We ran r²SCAN shifted to the HSE06 gap on Ga10Ba3GeO20 (C2/m) and found that its static refractive index n(0) is 1.80, its electronic contribution to the dielectric constant is 3.23, its index of refraction at 589 nm is 1.82, its long-wavelength birefringence is 0.021, its optical birefringence at 589 nm is 0.022 and its Abbe number is 45.
We ran r²SCAN+rVV10 on Ba2GaGeAs (Pmmn) and found that its R(450 nm) is 37 %, its R(550 nm) is 37 %, its R(633 nm) is 36 % and its R(650 nm) is 35 %.